Calculated properties

SiOCH, modeled as methylated amorphous SiO₂ with 2.8 Si-CH₃ and 1.4 OH per nm², (dimethylamino)trimethylsilane adsorbed, cell footprint 1.45 nm², gas pressure set to 10 Pa
functional: transition-state theory on rev-vdW-DF2//r²SCAN+rVV10
remark: not checked against measurements; one patch of a glass that a learned potential made; the slab may have a lower form
log10 of the equilibrium fractional coverage by the intact molecule, ignoring reactions (250 °C): -7.2

amorphous Al₂O₃ film surface with an areal OH density of 7.2/nm², bis(tert-butylimido)bis(dimethylamido)molybdenum adsorbed on a full inhibitor layer of acetylacetone (enol) (bound by Hacac + OH* → C5H7O2* + H2O; 3.6 per nm²), cell footprint 1.11 nm², gas pressure set to 10 Pa
functional: transition-state theory on ωB97M-V//r²SCAN+rVV10
remark: not checked against measurements; crowded by its periodic images; one patch of a glass that a learned potential made; the slab has a lower form; with estimated vibrations
log10 of the equilibrium fractional coverage by the intact molecule, ignoring reactions (250 °C): -7.9

bare Ru(0001) slab, (cyclopentadienyl)tris(dimethylamido)hafnium adsorbed on a full inhibitor layer of ethanol (bound by EtOH → C2H5O* + ½ H2; 5.7 per nm²), cell footprint 1.57 nm², gas pressure set to 10 Pa
functional: transition-state theory on optB88-vdW//r²SCAN+rVV10
remark: not checked against measurements; with estimated vibrations
log10 of the equilibrium fractional coverage by the intact molecule, ignoring reactions (250 °C): -8.2

amorphous Si₃N₄, surface groups: 4.3 NH₂/nm² + 4.3 NH/nm², bis(2,4-dimethylpentadienyl)ruthenium adsorbed, cell footprint 1.16 nm², gas pressure set to 10 Pa
functional: transition-state theory on HSE06-D3(BJ)//r²SCAN+rVV10
remark: not checked against measurements; one patch of a glass that a learned potential made; the slab has a lower form
log10 of the equilibrium fractional coverage by the intact molecule, ignoring reactions (250 °C): -4.9